{"formula": "Fe₄Co₅Al₃", "sg": "Imm2", "xc": "HSE", "calculated electronic band gap [eV]": 0.0}
{"formula": "CuNbO₃", "sg": "P2₁/c", "xc": "GGA-PBEsol", "remark": "doubtful", "harmonic average of the effective mass of holes over crystal directions [m_e]": 2.563}
{"formula": "high-pressure clinoenstatite (MgSiO3)", "sg": "C2/c", "case": "C substituting for O (4-fold site), 1 in 24", "xc": "MACE-MPA-0 (machine-learned potential)", "substitutional energy [eV]": 8.5}
{"formula": "Sr₂YRh₄Sb₃", "sg": "P4̄m2", "case": "neutral point defect Sr(Rh) (site 3 of 3), 30-site supercell, all Δμ = 0 relative to the elemental phases", "xc": "r²SCAN", "E_form [eV]": 3.0}
{"formula": "TiNb₆Ga", "sg": "Amm2", "case": "point defect Al(Ga), 1 out of 4", "xc": "GGA-PBEsol", "mean density of states in a window of roughly ±0.4 eV centred on EF [states/eV per atom]": 1.016}
{"formula": "Ta₂WTiC₄", "sg": "I4̄m2", "case": "(100) facet, 4.4 Å thick film", "xc": "HSE", "remark": "doubtful", "vacuum work function [eV]": 3.2}
{"formula": "Zr₂TiMoC₄", "sg": "C2/m", "case": "neutral point defect Zr(Ti), 32-site supercell, all Δμ = 0 relative to the elemental phases", "xc": "PET-OMat-S (machine-learned potential)", "E_form [eV]": 0.1}
{"formula": "ZnVO₃", "sg": "Cmcm", "case": "(010) facet, 15.2 Å thick film", "xc": "HSEsol", "EA [eV]": 3.9}
{"formula": "Ba₂Nb₅O₉", "sg": "P4/mmm", "case": "point defect Na(Ba), 1 out of 4", "xc": "GGA-PBEsol", "mean density of states in a window of roughly ±0.4 eV centred on EF [states/eV per atom]": 0.219}
{"formula": "Sr₅Ca₂", "sg": "C2/c", "case": "(100) facet, 9.1 Å thick film", "xc": "r²SCAN", "mean distance to the closest neighbouring atom [Å]": 4.050, "film thickness (nucleus to nucleus) [Å]": 7.948, "minimum interatomic distance [Å]": 4.023}
{"formula": "Mg₂Co₂Ge", "sg": "P4/mbm", "case": "point defect In(Ge), x_In = 12.5%", "xc": "GGA-PBEsol", "mean density of states in a window of roughly ±0.4 eV centred on EF [states/eV per atom]": 0.639, "total spin moment per cell [μB]": 0.001, "maximum atom-resolved spin moment [μB]": 0.000}
{"formula": "MoIr₂", "case": "film, in (001) orientation,, approximately 11 Å in thickness, {0001}-oriented in the parent hexagonal frame, nickel in place of the outermost iridium", "xc": "GGA-PBEsol", "vacuum work function [eV]": 4.7}
{"formula": "Nb3C2", "sg": "R-3c", "case": "(0001) surface, 10.0 Å film", "xc": "GGA-PBEsol", "mean density of states in a window of roughly ±0.2 eV centred on EF [states/eV per atom]": 0.607}
{"formula": "ordered In₀.₇₅Ga₀.₂₅P", "sg": "R3m", "case": "point defect Se(P) (site 4 of 8), 1 out of 24", "xc": "PET-OMat-S (machine-learned potential)", "substitutional energy [eV]": -0.4}
{"formula": "MgCd₂Zn₄O₇", "sg": "Cm", "case": "neutral point defect V(O) (site 4 of 7), supercell of 42 atoms", "xc": "BEEF-vdW", "calculated largest gap near EF [eV]": 0.792, "calculated occupied-unoccupied gap [eV]": 0.792}
{"formula": "ordered In₀.₇₅Ga₀.₂₅Te₀.₅Se₀.₅", "sg": "Pm", "xc": "PET-OMat-S+D3(BJ) (machine-learned potential)", "volume per atom [Å3/atom]": 31}
{"formula": "Mo₂Rh₂Pt₅", "sg": "C2/m", "case": "(001) facet, 15.6 Å thick film", "xc": "r²SCAN", "mean distance to the closest neighbouring atom [Å]": 2.661, "film thickness (nucleus to nucleus) [Å]": 14.63, "minimum interatomic distance [Å]": 2.612}
{"formula": "Zr₃PbO₈", "sg": "I4̄2m", "case": "neutral point defect V(Zr) (4-fold site), supercell of 24 atoms", "xc": "r2SCAN+rVV10", "total spin moment per cell [μB]": 4, "maximum atom-resolved spin moment [μB]": 0.805}
{"formula": "Ge₃O₄", "sg": "Pbam", "case": "(010) facet, 20.9 Å thick film", "xc": "LDA", "VBM depth below vacuum [eV]": 5.9}
{"formula": "ordered PtS₀.₂SeTe₀.₈", "sg": "P3m1", "case": "point defect Br(Se) (site 2 of 5), 1 out of 15", "xc": "r2SCAN+D3(BJ)", "substitutional energy [eV]": 0.5}
{"formula": "BaRh6Si4", "sg": "P-6m2", "case": "Sn substituting for Si (9-fold site), 25% Sn", "xc": "r2SCAN+D3(BJ)-ATM+SOC", "mean density of states in a window of roughly ±0.4 eV centred on EF [states/eV per atom]": 0.364}
{"formula": "Ir12Te31Se", "sg": "R3", "xc": "LDA", "mean density of states in a window of roughly ±0.4 eV centred on EF [states/eV per atom]": 0.337}
{"formula": "SrMg₆Ag₂", "sg": "P4/mmm", "case": "point defect Y(Sr), 1 out of 4", "xc": "HSE", "remark": "doubtful: it includes the strain energy of another functional's geometry", "substitutional energy [eV]": 0.1}
{"formula": "Pt₂AgSn₄", "sg": "R3̄m", "case": "point defect Ga(Sn) (4-fold site), 1 out of 16", "xc": "r2SCAN+SOC", "remark": "doubtful: it includes the strain energy of another functional's geometry", "substitutional energy [eV]": -0.3}